First-principles data

hybrid DFT (HSE06) run on SiO2/Si0.5Ge0.5(001) system with the in-plane lattice parameter fixed to that of Si, Si atom (bonded to 3 O at 1.62 to 1.65 Å and 1 Si at 2.56 Å; 1.3 Å from the defect's centre; 1.7 Å into the amorphous SiO2 from the interface) at an O vacancy (charge 0; 2.2 Å into the amorphous SiO2 from the interface) in a stack (remark: one small model of the interface; the alloy is an ordered stand-in) finished: ground-state intrinsic atomic orbital (IAO) charge on the silicon atom = 1.39 e
hybrid DFT (HSE06) run on amorphous HfO2 on amorphous SiO2, Si atom (bonded to 4 O at 1.61 to 1.67 Å; 2.6 Å from the defect's centre; 0.2 Å into the amorphous HfO2 from the interface) at interstitial H (charge +1; 0.9 Å into the amorphous SiO2 from the interface) in a stack (remark: one small model of the interface) finished: ground-state intrinsic atomic orbital (IAO) charge on the silicon atom = 1.74 e
hybrid DFT (HSE06) run on Si0.5Ge0.5 grown pseudomorphically on Si(001), Si atom (bonded to 2 Si at 2.37 to 2.50 Å and 1 Ge at 2.41 Å; 1.9 Å from the defect's centre; 3.5 Å into the Si0.5Ge0.5 from the interface) at a Si vacancy (charge -1; spin moment 1 μB; 4.9 Å into the Si0.5Ge0.5 from the interface) in a stack (remark: one small model of the interface) finished: ground-state intrinsic atomic orbital (IAO) charge on the silicon atom = 0.04 e
hybrid DFT (HSE06) run on HfO2/SiO2 bilayer on (001)-oriented Si0.75Ge0.25 epitaxially strained to the Si lattice, Si atom (bonded to 1 O at 1.69 Å, 1 S at 2.04 Å, 1 Si at 2.31 Å and 1 Ge at 2.32 Å; bonded to the added S; 0.7 Å into the Si0.75Ge0.25 from the Si0.75Ge0.25/SiO2 interface at the channel's upper face) at a Si dangling bond (backed by one Ge, one O and one Si) with added S (charge -1; 0.2 Å into the Si0.75Ge0.25 from the Si0.75Ge0.25/SiO2 interface at the channel's upper face) in a stack (remark: one small model of the interface; the alloy is an ordered stand-in) finished: ground-state intrinsic atomic orbital (IAO) charge on the silicon atom = 0.75 e